According to PBE+D3(BJ), InBi (indium monobismuthide) [P4/nmm] (+1.2% uniaxial strain along [001]) has a near-Fermi-level density of states (DOS, window half-width ≈ 0.2 eV) of 0.280 states/eV per atom, an avg. Fermi velocity v$_{F}$ of 6.623 10⁵ m/s, a strain energy of 0.310 meV per atom and a σ (uniaxial, tension positive) of 0.331 GPa.
According to AM05, Mo$_{3}$W$_{2}$ [R-3m] (at 5 GPa) has a near-Fermi-level density of states (DOS, window half-width ≈ 0.2 eV) of 0.769 states/eV per atom.
According to PBEsol, a 2D form of MoS$_{2}$Se$_{2}$Sn (remark: doubtful) has a near-Fermi-level density of states (DOS, window half-width ≈ 0.2 eV) of 0.415 states/eV per atom.
According to LDA, NdOSbZn [P4/nmm] (-1.5% biaxial strain in the (001) plane) has a near-Fermi-level density of states (DOS, window half-width ≈ 0.2 eV) of 2.686 states/eV per atom, a spin polarization ratio near the Fermi energy of 95.40 %, a maximum atom-resolved spin moment of 2.953 μ_B, a strain energy of 4.171 meV per atom and an average in-plane normal stress (+ tensile, − compressive) of -2.098 GPa.
According to vdW-DF-cx, Ta [Fm-3m] has a near-Fermi-level density of states (DOS, window half-width ≈ 0.2 eV) of 1.193 states/eV per atom and an avg. Fermi velocity v$_{F}$ of 5.769 10⁵ m/s.
At the LDA level, 1T-tantalum disulphide shows a near-Fermi-level density of states (DOS, window half-width ≈ 0.2 eV) of 0.449 states/eV per atom and an avg. Fermi velocity v$_{F}$ of 5.787 10⁵ m/s.
According to PBE+D3(BJ), SbSe$_{4}$V [P-6m2] has a near-Fermi-level density of states (DOS, window half-width ≈ 0.2 eV) of 0.424 states/eV per atom, a spin polarization ratio near the Fermi energy of -22.97 % and a maximum atom-resolved spin moment of 0.981 μ_B.
According to PBEsol, IIn$_{2}$P [R-3m] (at 4.5 GPa) has a near-Fermi-level density of states (DOS, window half-width ≈ 0.2 eV) of 0.439 states/eV per atom and an avg. Fermi velocity v$_{F}$ of 7.174 10⁵ m/s.